| Crystal | Space group | System | Functional | Remark | Average electron effective mass [mₑ] |
|---|---|---|---|---|---|
| Al2PAs | R3m | -1.5% uniaxial strain along [0001] | LDA | - | 0.32 |
| ordered W₀.₅Mo₀.₅S₁.₅Se₀.₅ | No. 156 | - | rev-vdW-DF2 | doubtful | 0.68 |
| La₄O₃S₃ | No. 10 | at 6 GPa | GGA-PBEsol | - | 0.83 |
| NaPF6 | R-3 | - | LDA | - | 0.63 |
| ordered Sr₀.₅Ca₀.₅TiO₃ | No. 121 | +4.5% shear, axes [100] and [001] | r2SCAN+D3(BJ) | - | 0.88 |
| ScZnAlO₄ | No. 160 | - | AM05 | - | 0.32 |
| YScAl₂N₄ | No. 10 | - | LDA | doubtful | 0.33 |
| Cs2ClBr | C2/m | - | GGA-PBE | - | 0.41 |